First-principles data

Kr in Fm-3m by r²SCAN+D4 (remark: doubtful: it includes the strain energy of another functional's geometry) → E − E_hcp -1.60 meV per atom